First-principles data

crystal; theory; remark; log10 kf(200 °C) in s⁻¹; log10 kf(300 °C) in s⁻¹; log10 kf(400 °C) in s⁻¹; log10 kb (s⁻¹ per site, unit coverages) at 300 °C; log10 γ at 300 °C, γ = reaction probability per gas-surface collision
the reaction CH3CH2CH3* → CH3CH2CH2* + H* on Si/Ti-terminated C54-TiSi2(131) (axes a < b < c); harmonic transition-state theory on r2SCAN+rVV10//rev-vdW-DF2; "the same calculation in rev-vdW-DF2 missed its lab check on barriers; the barrier may be too low, as DFT didn't follow the whole path"; 3.7; 5.1; 6.1; 7.5; -4.5